Computed values

wet-etch step in which aqueous HF₂⁻ breaks the Si-O bond of the SiGe oxide model SiF₃-OGe(OH)₃, 3 additional explicit water molecules, 1 M etchant, associative mechanism, second alternative to the lowest pathway found by ωB97M-V/C-PCM//B3LYP-D4 (remark: this method missed its lab check; rough, as a constrained structure stands in for a saddle) -> ΔG‡(25 °C, largest rise from reactants or any earlier minimum) 26.4 kJ/mol
aqueous Si–O cleavage reaction between NH₂OH (reacting at its O site) and SiF₃-OSi(OH)₃ (a molecular model of SiO₂), 3 additional explicit waters, etchant concentration 1 mol/L, associative mechanism, alternative to the lowest-energy path located by PBE0-D3(BJ)/SMD//B3LYP-D4 (remark: this method missed its lab check) -> ΔG‡(25 °C, largest rise from reactants or any earlier minimum) 58.9 kJ/mol